ordered In₀.₂Ga₀.₄Al₀.₄N (space group No. 8) by PBEsol → average electron effective mass 0.20 mₑ
FeB-type LaSi by WC → density of states within about 0.2 eV of the Fermi energy 0.924 states/eV per atom